{"formula": "Rb6PtSn", "sg": "Amm2", "case": "neutral Sn vacancy, Sn-rich", "xc": "r²SCAN", "remark": "Another defect let the crystal relax to a form that is 6 meV per atom lower, so the crystal may be unstable, though in a metal so small a gain may come from the sampling of k-points", "defect formation enthalpy ΔHf [eV]": 1.85}
{"formula": "Li2O", "sg": "Fm-3m", "case": "neutral Li vacancy, Li-rich", "xc": "r²SCAN", "defect formation enthalpy ΔHf [eV]": 3.86}